{"formula": "CsHf3ZrN5", "sg": "P6_3mc", "xc": "r²SCAN+rVV10", "volume [Å³ per atom]": 13.7}
{"formula": "(0001) Hf2Zr5B4N4 surface", "sg": "P6_3/mmc", "xc": "r2SCAN", "surface energy [J/m²]": 2.44}
{"formula": "Cs6Pb5InBr18", "sg": "P-1", "xc": "r²SCAN+rVV10", "density [g/cm³]": 4.82, "energy above competing phases [meV/atom]": 27, "cohesive energy [eV/atom]": 3.11}
{"formula": "Mn4GaSe4S4", "sg": "F-43m", "xc": "r²SCAN+rVV10", "density [g/cm³]": 4.77, "energy above competing phases [meV/atom]": 27, "cohesive energy [eV/atom]": 3.87, "states at Fermi level [per eV per atom]": 0.28}
{"formula": "(1 0 0) FeRu2OsGeSi3 surface", "sg": "P2_1", "xc": "r2SCAN", "remark": "on (100), next to Os", "energy of CH4's fragments side by side in r2SCAN [eV]": -0.06}
{"formula": "Ca3Cd2O5", "sg": "C2/m", "xc": "HSE06", "computed band gap [eV]": 3.73}
{"formula": "Hf3Si2N2", "sg": "P6_3/mmc", "xc": "r2SCAN", "volume [Å³ per atom]": 13.8}
{"formula": "PbSbTeSeI", "sg": "P321", "case": "scheme: MBD-FI, parts: layers", "xc": "HSE06+TS (on r²SCAN+rVV10's structures)", "exfoliation energy in HSE06+TS [meV/Å²]": 11.2}